DFT results

In on Si's site in diamond cubic Si (space group Fd-3m) (charge 0, spin 1/2, about Cs symmetry, nucleus: Si with 4 Si at 2.34 to 2.36 Å, 6.16 Å from the atom with the most spin) was studied in r2SCAN on HSE06 geometries (remark: the cell is far too small for this state), where its Voronoi spin population of the atom equals 0.017 electrons.